First-principles data

* Ru in P6_3/mmc, hexagonal, foreign Co atom on the (0001) crystal face, (01-19) vicinal, no reconstruction, terraces averaging 10.5 Å in width separated by alternating A- and B-type steps, for the close-packed A-step with a square microfacet, coverage of one Co per 8.1 Å of step: r2SCAN+rVV10 on rescaled PBEsol geometries (remark: this method missed its lab check; a single point with large forces left, so relaxing it would change the energy; the sites may be in unlike magnetic states; this functional magnetizes the slab; a lower electronic state may be missing) step binding energy (most stable step site vs. most stable terrace site, positive if the step is favored) 0.32 eV, change in step energy per unit length on moving Co from the terrace to the step -39 meV/Å, log₁₀(θ_step/θ_terrace) for the most favorable step and terrace sites in the dilute Boltzmann limit at 25 °C 5.4, log₁₀(θ_step/θ_terrace) for the most favorable step and terrace sites in the dilute Boltzmann limit at 200 °C 3.4, log₁₀(θ_step/θ_terrace) for the most favorable step and terrace sites in the dilute Boltzmann limit at 400 °C 2.4
* Ir in Fm-3m, cubic, atomic oxygen adsorbed on the (111) surface, (332) vicinal, no reconstruction, step B (close-packed, triangular microfacet), 12.5 Å terraces, 1 O/8.1 Å of step: r2SCAN+rVV10 on rescaled PBEsol geometries (remark: this method missed its lab check) step binding energy (most stable step site vs. most stable terrace site, positive if the step is favored) 0.65 eV, change in step energy per unit length on moving O from the terrace to the step -80 meV/Å, log₁₀(θ_step/θ_terrace) for the most favorable step and terrace sites in the dilute Boltzmann limit at 25 °C 11.0, log₁₀(θ_step/θ_terrace) for the most favorable step and terrace sites in the dilute Boltzmann limit at 200 °C 6.9, log₁₀(θ_step/θ_terrace) for the most favorable step and terrace sites in the dilute Boltzmann limit at 400 °C 4.9